r²SCAN with HSE06 band edges gives a Na dopant on a Si site (Na_Si) in α-silicon nitride in P31c, No. 159 (Wyckoff 6c, CN = 4 (N), d_avg = 1.74 Å, growth conditions minimizing the formation energy, with μ_Na − μ_Na(element) = -0.99 eV and μ_Si − μ_Si(element) = -1.6 eV) (remark: not converged with the cell's size; an unsure finite-size correction; not checked against measurements) a formation energy (charge +3, Fermi level at VBM) of 5.30 eV and a formation energy (charge -3, Fermi level at VBM) of 14.92 eV.

r²SCAN with HSE06 band edges gives a N dopant on a Ge site (N_Ge) in zincblende GeSi (dopant-favourable growth limit, (Δμ_N, Δμ_Ge) = (-2.23, 0) eV with respect to the elements) (remark: not checked against measurements) a formation energy (charge +1, Fermi level at VBM) of 3.93 eV, a formation energy (charge 0, Fermi level at VBM) of 3.92 eV, a formation energy (charge -1, Fermi level at VBM) of 4.75 eV, a formation energy (charge -3, Fermi level at VBM) of 7.39 eV and a defect formation energy with E_F halfway between the VBM and CBM of 3.92 eV.

r²SCAN+rVV10 with HSE06 band edges predicts that a Li interstitial defect (Liᵢ) in cubic indium phosphide in F4̄3m, No. 216 (under the most favourable growth conditions for the dopant, Δμ_Li = -0.93 eV relative to the elemental phase) (remark: a lower state may be missing; not checked against measurements) has a formation energy (charge +1, Fermi level at VBM) of -0.70 eV and a defect formation energy with E_F halfway between the VBM and CBM of 0.00 eV.

r²SCAN with HSE06 band edges gives a C interstitial defect (Cᵢ) in α-germanium (under the most favourable growth conditions for the dopant, Δμ_C = 0 eV relative to the elemental phase) (remark: an unsure finite-size correction; a lower state may be missing; the defect may not keep this charge in a larger cell; not checked against measurements) a formation energy (charge +2, Fermi level at VBM) of 5.43 eV.

r²SCAN with HSE06 band edges + a hydrogenic model with r²SCAN's band mass predicts that Te on As's site in zinc-blende GaAs in F-43m (in the growth that favours it most, with chemical potentials relative to the elements of -0.89 eV for Te and -0.9 eV for As) (remark: not checked against measurements) has a formation energy (charge 0, Fermi level at VBM) of 1.14 eV.

r²SCAN with HSE06 band edges gives a Ga dopant on a B site (Ga_B) in Al₇BN₈ in Cm, No. 8 (ordered alloy, at the chemical-potential limit that minimizes the defect formation energy, μ_Ga = 0 eV and μ_B = -1.45 eV referenced to the elements) (remark: the host itself is unstable; the chemical potentials are unsure; not converged with the cell's size; not checked against measurements) a formation energy (charge 0, Fermi level at VBM) of -2.36 eV and a defect formation energy with E_F halfway between the VBM and CBM of -2.36 eV.

r²SCAN with HSE06 band edges + a polaron self-interaction correction gives a Ta dopant on a C site (Ta_C) in 4H-silicon carbide (site 2a, first shell 4 × Si at 1.89 Å on average, in the dopant's best-case growth limit, with Ta at -0.98 eV and C at -0.39 eV versus their elemental reference phases) (remark: not converged with the cell's size; not checked against measurements) a formation energy (charge 0, Fermi level at VBM) of 10.13 eV.

r²SCAN with HSE06 band edges gives a Pt dopant on a Zr site (Pt_Zr) in ZrO₂ (zirconia) in Pca2₁, No. 29 (dopant-favourable growth limit, (Δμ_Pt, Δμ_Zr) = (0, -8.99) eV with respect to the elements) (remark: not checked against measurements) a formation energy (charge -4, Fermi level at VBM) of 15.21 eV and a defect formation energy with E_F halfway between the VBM and CBM of 1.50 eV.

r²SCAN with HSE06 band edges + a polaron self-interaction correction predicts that interstitial B in B-Ta2O5 in C2/c (in the growth that favours it most, with chemical potentials relative to the elements of -0.82 eV for B) (remark: a lower state may be missing; not checked against measurements) has a formation energy (charge +2, Fermi level at VBM) of -5.67 eV.

r²SCAN with HSE06 band edges predicts that a Si dopant on an O site (Si_O) in cubic perovskite strontium titanate (dopant-favourable growth limit, (Δμ_Si, Δμ_O) = (-0.59, -5.03) eV with respect to the elements) (remark: the perfect host is probably unstable at 0 K; an unsure finite-size correction; not checked against measurements) has a formation energy (charge +6, Fermi level at VBM) of -13.57 eV and a defect formation energy with E_F halfway between the VBM and CBM of -3.57 eV.

HSE06 hybrid DFT predicts that Gd on Mo's site in 2H-MoS2 in P63/mmc (with the pure elements as reservoirs) (remark: a hybrid suits this metal reservoir poorly; the guest's 4f shell is frozen; not checked against measurements) has a formation energy (charge -2, Fermi level at VBM) of 2.36 eV.

HSE06 hybrid DFT predicts that an Al interstitial defect (Alᵢ) in sinoite (disilicon dinitride oxide) (chemical potentials referenced to the elemental phases) (remark: a lower state may be missing; the guest may have taken a host atom's site; not checked against measurements) has a formation energy (charge 0, Fermi level at VBM) of 4.64 eV and a formation energy (charge -1, Fermi level at VBM) of 9.12 eV.

r²SCAN with HSE06 band edges gives interstitial Ru in HfSiO4 in I41/amd (in the growth that favours it most, with chemical potentials relative to the elements of 0 eV for Ru) (remark: a lower state may be missing; not checked against measurements) a formation energy (charge +2, Fermi level at VBM) of -1.26 eV, a formation energy (charge +1, Fermi level at VBM) of 2.65 eV, a formation energy (charge 0, Fermi level at VBM) of 6.77 eV, a formation energy (charge -1, Fermi level at VBM) of 11.97 eV, a formation energy (charge -2, Fermi level at VBM) of 16.93 eV and a formation energy (charge -3, Fermi level at VBM) of 24.05 eV.

r²SCAN with HSE06 band edges gives As on O's site in alpha-TeO2 in P41212 (in the growth that favours it most, with chemical potentials relative to the elements of -0.78 eV for As and -1.58 eV for O) (remark: not checked against measurements) a formation energy (charge +3, Fermi level at VBM) of -2.70 eV, a formation energy (charge +2, Fermi level at VBM) of -0.14 eV, a formation energy (charge +1, Fermi level at VBM) of 1.64 eV, a formation energy (charge 0, Fermi level at VBM) of 4.03 eV and a formation energy (charge -1, Fermi level at VBM) of 6.22 eV.

HSE06 hybrid DFT gives a Cr interstitial defect (Crᵢ) in cubic scandium oxide (chemical potentials referenced to the elemental phases) (remark: a lower state may be missing; a hybrid suits this metal reservoir poorly; not checked against measurements) a formation energy (charge 0, Fermi level at VBM) of 4.89 eV.

HSE06 hybrid DFT predicts that a P interstitial defect (Pᵢ) in wurtzite gallium nitride in P6₃mc, No. 186 (chemical potentials referenced to the elemental phases) (remark: a lower state may be missing; the guest may have taken a host atom's site; an unsure finite-size correction; not checked against measurements) has a formation energy (charge +5, Fermi level at VBM) of -0.43 eV.

r²SCAN with HSE06 band edges predicts that a C interstitial defect (Cᵢ) in α-alumina (under the most favourable growth conditions for the dopant, Δμ_C = 0 eV relative to the elemental phase) (remark: a lower state may be missing; not checked against measurements) has a formation energy (charge +2, Fermi level at VBM) of 0.13 eV, a formation energy (charge +1, Fermi level at VBM) of 5.18 eV, a formation energy (charge 0, Fermi level at VBM) of 9.26 eV, a formation energy (charge -1, Fermi level at VBM) of 14.14 eV, a formation energy (charge -2, Fermi level at VBM) of 19.74 eV and a defect formation energy with E_F halfway between the VBM and CBM of 8.24 eV.

r²SCAN+rVV10 with HSE06 band edges gives W on B's site in h-BN in P63/mmc (in the growth that favours it most, with chemical potentials relative to the elements of 0 eV for W and -1.75 eV for B) (remark: not converged with the cell's size; the defect may not keep this charge in a larger cell; an unsure finite-size correction; not checked against measurements) a formation energy (charge -3, Fermi level at VBM) of 21.61 eV.

HSE06 hybrid DFT predicts that an Al dopant on a Ge site (Al_Ge) in quartz-type germanium dioxide (chemical potentials referenced to the elemental phases) (remark: not converged with the cell's size; not checked against measurements) has a formation energy (charge +3, Fermi level at VBM) of -4.78 eV.

r²SCAN with HSE06 band edges + a hydrogenic model with r²SCAN's band mass predicts that a B dopant on a Cd site (B_Cd) in zincblende cadmium sulfide in F4̄3m, No. 216 (dopant-favourable growth limit, (Δμ_B, Δμ_Cd) = (-0.24, -0.9) eV with respect to the elements) (remark: not checked against measurements) has a formation energy (charge 0, Fermi level at VBM) of 2.08 eV.

r²SCAN+rVV10 with HSE06 band edges gives an I dopant on a Te site (I_Te) in sphalerite zinc telluride (dopant-favourable growth limit, (Δμ_I, Δμ_Te) = (-1.06, -1.07) eV with respect to the elements) (remark: not checked against measurements) a formation energy (charge +1, Fermi level at VBM) of -0.47 eV, a formation energy (charge -1, Fermi level at VBM) of 3.71 eV and a defect formation energy with E_F halfway between the VBM and CBM of 0.69 eV.

r²SCAN with HSE06 band edges predicts that Cl on O's site in ceria (CeO2) in Fm-3m (with chemical potentials relative to the elements of 0 eV for Cl and 0 eV for O) (remark: not checked against measurements) has a formation energy (charge +1, Fermi level at VBM) of 0.67 eV and a defect formation energy with E_F halfway between the VBM and CBM of 2.48 eV.

r²SCAN with HSE06 band edges predicts that a Pd interstitial defect (Pdᵢ) in GeSi₃ in P4̄m2, No. 115 (alloy with ordered site occupancies, growth conditions best suited to forming the defect, μ_Pd − μ_Pd(elemental) = -1.02 eV) (remark: a lower state may be missing; the defect may not keep this charge in a larger cell; not checked against measurements) has a formation energy (charge +2, Fermi level at VBM) of 2.46 eV and a formation energy (charge +1, Fermi level at VBM) of 2.11 eV.

r²SCAN with HSE06 band edges predicts that a Rh dopant on a Zn site (Rh_Zn) in wurtzite zinc oxide in P6₃mc, No. 186 (dopant-favourable growth limit, (Δμ_Rh, Δμ_Zn) = (0, -1.7) eV with respect to the elements) (remark: an unsure finite-size correction; not checked against measurements) has a formation energy (charge +3, Fermi level at VBM) of -0.57 eV.